formula & space group & functional & largest atomic moment [μB] & magnetisation [T] \\
\hline
NiCuF₆ & #148 & r2SCAN+U & 2.17 & 0.13 \\